When the precursor complex in the gas-phase ligand metathesis of MoH₂Cl₂ with BH₃ giving MoH₃Cl and BH₂Cl (triplet spin state) is calculated with ωB97M-V//ωB97X-D3(BJ) (remark: not checked against measurements), the 298 K enthalpy referenced to the isolated reactants is -151.2 kJ mol⁻¹.
We ran PBE0-D3(BJ)//ωB97X-D3(BJ) on the reactant complex of the gas-phase abstraction Ru(cymene)(chd) + CH3 → Ru(cyclo[C(CH(CH2)(CH3))CHCHC(CH3)CHCH])(chd) + CH4 (doublet; chd: 1,3-cyclohexadiene, cymene: p-cymene) (remark: not checked against measurements) and found that its 298 K enthalpy referenced to the isolated reactants is -5.5 kJ mol⁻¹.
When the product complex for the gas-phase abstraction reaction RuH₂(PF₃)₄ + OH → RuH(PF₃)₄ + H₂O (multiplicity = 2) is calculated with r²SCAN-D4//ωB97X-D3(BJ) (remark: not checked against measurements), the 298 K enthalpy referenced to the isolated reactants is -183.3 kJ mol⁻¹.
We ran PBE0-D3(BJ)//ωB97X-D3(BJ) on the reactant complex of the gas-phase oxidative addition NbHCp2 + N2H4 → NbH(NH2)2Cp2 (triplet spin state) (remark: not checked against measurements) and found that its 298 K enthalpy referenced to the isolated reactants is -19.4 kJ mol⁻¹.
When the post-reaction complex of the ligand exchange Hf(CH₃O)(CH₃)₃ + Al(CH₃)₃ → Hf(CH₃)₄ + Al(CH₃O)(CH₃)₂ in the gas phase (multiplicity = 1) is calculated with r²SCAN-D4//ωB97X-D3(BJ) (remark: not checked against measurements), the 298 K enthalpy referenced to the isolated reactants is -102.4 kJ mol⁻¹.
When the reactant complex of the gas-phase abstraction WOCl4 + GeH3 → WOCl3 + GeH3Cl (doublet) is calculated with PBE0-D3(BJ)//ωB97X-D3(BJ) (remark: not checked against measurements; strong spin-orbit coupling is left out), the 298 K enthalpy referenced to the isolated reactants is -30.0 kJ mol⁻¹.
We ran PBE0-D3(BJ)//ωB97X-D3(BJ) on an intermediate of the gas-phase reaction CoCp(CO)2 + Si(OH)(OSiH3)3 → Co(OH)(CO)2 + Si(OSiH3)3(cyclo[CHCHCHCHCH]) (singlet, with both the old and the new bonds, off the path; second reactant: a molecular model of a lone silanol; surface modeled: silica) (remark: not checked against measurements) and found that its 298 K enthalpy referenced to the isolated reactants is 183.8 kJ mol⁻¹.
When the pre-reactive complex for the protonolysis reaction NiCl₂ + CH₃CH₂OH → Ni(CH₃CH₂O)Cl + HCl in the gas phase (triplet spin state) is calculated with ωB97M-V//ωB97X-D3(BJ) (remark: not checked against measurements), the 298 K enthalpy referenced to the isolated reactants is -100.8 kJ mol⁻¹.
We ran r²SCAN-D4//ωB97X-D3(BJ) on the product complex for the gas-phase abstraction reaction RhH(PF₃)₄ + NH₂ → Rh(PF₃)₄ + NH₃ (multiplicity = 2) (remark: not checked against measurements) and found that its 298 K enthalpy referenced to the isolated reactants is -158.2 kJ mol⁻¹.
We ran PBE0-D3(BJ)//ωB97X-D3(BJ) on the product complex of the gas-phase ligand exchange Ir(Me-amd)(CO)2 + AlH3 → IrH(CO)2 + AlH2(Me-amd) (singlet; Me-amd: N,N'-dimethylacetamidinate) (remark: not checked against measurements) and found that its 298 K enthalpy referenced to the isolated reactants is -214.4 kJ mol⁻¹.
We ran r²SCAN-D4//ωB97X-D3(BJ) on a ligand-transfer intermediate in the gas-phase reaction WO₂Cl₂ + In(CH₃)₃ → WO₂(CH₃)Cl + In(CH₃)₂Cl (S = 0, its only reacting bonds being the original W–Cl and the newly formed W–C) (remark: not checked against measurements) and found that its 298 K enthalpy referenced to the isolated reactants is -33.8 kJ mol⁻¹.
We ran ωB97M-V//ωB97X-D3(BJ) on the precursor complex in the gas-phase ligand metathesis of GaF₃ with SiH(CH₃)₃ giving GaHF₂ and SiF(CH₃)₃ (multiplicity = 1) (remark: not checked against measurements) and found that its 298 K enthalpy referenced to the isolated reactants is -67.2 kJ mol⁻¹.
When a ligand-transfer intermediate in the gas-phase reaction HfH(CH₃O)₃ + BH₃ → HfH₂(CH₃O)₂ + BH₂OCH₃ (singlet state, old and new bonds both present) is calculated with r²SCAN-D4//ωB97X-D3(BJ) (remark: not checked against measurements), the 298 K enthalpy referenced to the isolated reactants is -130.8 kJ mol⁻¹.
When the gas-phase adduct of Ru(CO)₃ with HF preceding oxidative addition to form RuHF(CO)₃ (multiplicity = 1) is calculated with ωB97M-V//ωB97X-D3(BJ) (remark: not checked against measurements), the 298 K enthalpy referenced to the isolated reactants is -50.2 kJ mol⁻¹.
When a reaction intermediate along the gas-phase insertion pathway from HfCl₄ and SiHCl to Hf(SiHCl₂)Cl₃ (spin singlet, new bonds made and old ones not yet broken, off-path) is calculated with r²SCAN-D4//ωB97X-D3(BJ) (remark: not checked against measurements), the 298 K enthalpy referenced to the isolated reactants is -105.6 kJ mol⁻¹.
We ran PW6B95-D3(BJ)//ωB97X-D3(BJ) on the product complex of the gas-phase abstraction SiH(N(CH3)2)3 + F → SiH(N(CH2)(CH3))(N(CH3)2)2 + HF (doublet) (remark: not checked against measurements) and found that its 298 K enthalpy referenced to the isolated reactants is -223.1 kJ mol⁻¹.
We ran PBE0-D3(BJ)//ωB97X-D3(BJ) on the reactant complex of the gas-phase reaction Ru(acac)2(CO) + cyclo[NHSiH2NHSiH2] → RuH(cyclo[NSiH2NHSiH2])(acac)2(CO) (singlet; second reactant: a molecular model of a silazane ring of two Si; surface modeled: silicon nitride; acac: acetylacetonate) (remark: not checked against measurements; a structure keeps a stray imaginary mode) and found that its 298 K enthalpy referenced to the isolated reactants is -104.8 kJ mol⁻¹.
We ran r²SCAN-D4//ωB97X-D3(BJ) on the post-reaction complex of the ligand exchange RuCl₂(CO)₃ + Zn(C₂H₅)₂ → Ru(C₂H₅)Cl(CO)₃ + Zn(C₂H₅)Cl in the gas phase (multiplicity = 1) (remark: not checked against measurements) and found that its 298 K enthalpy referenced to the isolated reactants is -211.9 kJ mol⁻¹.
When an intermediate of the gas-phase ligand exchange Rh(MeCp)(chd) + AlCl3 → Rh(chd)Cl + Al(MeCp)Cl2 (singlet, with both the old and the new bonds; chd: 1,3-cyclohexadiene) is calculated with PW6B95-D3(BJ)//ωB97X-D3(BJ) (remark: not checked against measurements), the 298 K enthalpy referenced to the isolated reactants is -44.6 kJ mol⁻¹.
We ran PBE0-D3(BJ)//ωB97X-D3(BJ) on the reactant complex of the gas-phase ligand exchange InCl3 + SiH2I2 → InCl2I + SiH2ClI (singlet) (remark: not checked against measurements) and found that its 298 K enthalpy referenced to the isolated reactants is -46.9 kJ mol⁻¹.
We ran r²SCAN-D4//ωB97X-D3(BJ) on the product complex of the gas-phase protolysis Nb((CH3)3CN)(N(CH3)2)3 + CH3OH → Nb((CH3)3CN)(N(CH3)2)2(CH3O) + HN(CH3)2 (multiplicity = 1) (remark: not checked against measurements) and found that its 298 K enthalpy referenced to the isolated reactants is -106.0 kJ mol⁻¹.
When an intermediate of the gas-phase ligand exchange AlH(CH3CH(CH3)O)(CH3) + AlH3 → AlH2(CH3CH(CH3)O) + AlH2(CH3) (singlet, with both the old and the new bonds) is calculated with PBE0-D3(BJ)//ωB97X-D3(BJ) (remark: not checked against measurements), the 298 K enthalpy referenced to the isolated reactants is -111.9 kJ mol⁻¹.
When the precursor complex in the gas-phase ligand metathesis of GeH(CH₃)₃ with Al(CH₃)₃ giving Ge(CH₃)₄ and AlH(CH₃)₂ (multiplicity = 1) is calculated with r²SCAN-D4//ωB97X-D3(BJ) (remark: not checked against measurements), the 298 K enthalpy referenced to the isolated reactants is -30.8 kJ mol⁻¹.
We ran r²SCAN-D4//ωB97X-D3(BJ) on the pre-reactive complex for the protonolysis reaction TaF₄I + HI → TaF₃I₂ + HF in the gas phase (multiplicity = 1) (remark: not checked against measurements) and found that its 298 K enthalpy referenced to the isolated reactants is -20.1 kJ mol⁻¹.
When the precursor complex in the gas-phase ligand metathesis of MoH(O)₂Cl with BH₃ giving MoH₂(O)₂ and BH₂Cl (multiplicity = 1) is calculated with PBE0-D3(BJ)//ωB97X-D3(BJ) (remark: not checked against measurements), the 298 K enthalpy referenced to the isolated reactants is -156.2 kJ mol⁻¹.
When the reactant complex of the gas-phase ligand exchange Ir(acac)(cod) + Al(CH3)3 → Ir(CH3)(cod) + Al(acac)(CH3)2 (singlet; acac: acetylacetonate, cod: 1,5-cyclooctadiene) is calculated with r²SCAN-D4//ωB97X-D3(BJ) (remark: not checked against measurements), the 298 K enthalpy referenced to the isolated reactants is -58.4 kJ mol⁻¹.
When the reactant complex of the gas-phase reaction Mo(MeCp)(CO)(NO) + C6H5OH → MoH(OC6H5)(MeCp)(CO)(NO) (singlet; second reactant: a molecular model of a phenolic hydroxyl; surface modeled: an oxidised carbon mask, or a resist) is calculated with PW6B95-D3(BJ)//ωB97X-D3(BJ) (remark: not checked against measurements), the 298 K enthalpy referenced to the isolated reactants is -105.2 kJ mol⁻¹.
When an intermediate of the gas-phase ligand exchange Ir(acac)(cod) + Al(CH3)2Cl → Ir(cod)Cl + Al(acac)(CH3)2 (singlet, with both the old and the new bonds; acac: acetylacetonate, cod: 1,5-cyclooctadiene) is calculated with r²SCAN-D4//ωB97X-D3(BJ) (remark: not checked against measurements), the 298 K enthalpy referenced to the isolated reactants is -88.6 kJ mol⁻¹.
When the SiCl(CH₃)₃···GeH₂ reactant complex on the gas-phase insertion pathway to CH₃Si(CH₃)₂GeH₂Cl (multiplicity = 1) is calculated with ωB97M-V//ωB97X-D3(BJ) (remark: not checked against measurements), the 298 K enthalpy referenced to the isolated reactants is -41.3 kJ mol⁻¹.
We ran r²SCAN-D4//ωB97X-D3(BJ) on the precursor complex in the gas-phase ligand metathesis of WH₃F₃ with BH₃ giving WH₄F₂ and BH₂F (multiplicity = 1) (remark: not checked against measurements) and found that its 298 K enthalpy referenced to the isolated reactants is -119.0 kJ mol⁻¹.
We ran r²SCAN-D4//ωB97X-D3(BJ) on the product complex of the gas-phase abstraction Ti(N(CH3)2)2Cl2 + SiH3 → Ti(N(CH3)2)2Cl + SiH3Cl (multiplicity = 2) (remark: not checked against measurements) and found that its 298 K enthalpy referenced to the isolated reactants is -7.6 kJ mol⁻¹.
When the product complex of the gas-phase silylation Al(CH3)3 + Si2Cl6 → Al(SiCl3)(CH3)2 + SiCl3CH3 (singlet) is calculated with PBE0-D3(BJ)//ωB97X-D3(BJ) (remark: not checked against measurements), the 298 K enthalpy referenced to the isolated reactants is -79.7 kJ mol⁻¹.